We ran HSEsol on MnOs4Co2Pd [#139] (remark: doubtful: it relaxed to a cell whose proportions differ from the given one's by over 8%) and found that its theoretical band gap E_g is 0.00 eV.
We ran r²SCAN on C15 ZrCo2 (+1% biaxial strain parallel to (001)) (remark: without LO-TO splitting) and found that its highest optical phonon frequency at Γ is 296 cm⁻¹.
When Cd4Cu2S5O [#12] (at 5 GPa) is calculated with v2-sregTM, the density of states within about 0.4 eV of the Fermi energy is 0.194 states/eV per atom.
We ran PBE+U on CaCrOF4 [#43] and found that its highest spin magnetic moment among all atomic sites is 2.160 μB.
When Pt2Ni3B2 [#12] (at 1.5 GPa) is calculated with LDA, the theoretical band gap E_g is 0.00 eV.
When Pt2ZnIn2 [#164] (at 8 GPa) is calculated with HSEsol, the theoretical band gap E_g is 0.00 eV.
When HfV2SnS8 [#10] is calculated with HSE06+D3(BJ) (remark: doubtful: the cell isn't fully relaxed), the density of states within about 0.4 eV of the Fermi energy is 0.110 states/eV per atom, the DOS spin polarization near E_F is 43.71 % and the highest spin magnetic moment among all atomic sites is 1.161 μB.
We ran GGA-PBEsol on In2Bi [#225] and found that its volume per atom is 33.3 A^3/atom.